ordered Hf0.8Zr0.2Se2, sheet by r2SCAN -> harmonic mean of the directional hole effective masses 0.199 m0
UCaO4 in R-3m by optB88-vdW -> harmonic mean of the directional hole effective masses 1.764 m0
ordered Hg0.2Mg0.4Zn0.4Se0.2Te0.8 in Cm by r2SCAN -> harmonic mean of the directional hole effective masses 0.268 m0
ZrTi2Pt3Si3 in P3m1 by GLLB-SC -> harmonic mean of the directional hole effective masses 0.644 m0
Au2HgSiS2Se2 in Fmm2 by TASK (remark: doubtful) -> harmonic mean of the directional hole effective masses 0.168 m0
Ga6PAs5 in C2, uniaxial strain ε = +2% along [100] by MVS -> harmonic mean of the directional hole effective masses 0.218 m0
C5FeO5 in C2/c, (100)-plane biaxial strain: +1.2% by HSE06+D3 (remark: doubtful) -> harmonic mean of the directional hole effective masses 6.859 m0
P4SO6 in P2_1/c, pressure: 1 GPa by r²SCAN+D3(BJ) -> harmonic mean of the directional hole effective masses 0.852 m0